- Sr3Fe2O5 [Immm], (001) in-plane biaxial strain of +1%: DFT-PBEsol first-shell Fe bond distance (max.) 1.912 angstrom, strain perpendicular to the (001) plane -0.546 %
- CaCr3Ti4O12 [Im-3]: DFT-r2SCAN magnetic moment 0.6 μ_B/atom
- Mn2AsCl [P4mm], (001) in-plane biaxial strain of +2.4%: PBEsol+SOC magnetic moment 0.0 μ_B/atom
- V2MoO8, 2D sheet, uniaxial strain of +1% parallel to the shortest primitive vector: DFT-HSE06 (remark: doubtful) electron affinity 6.9 eV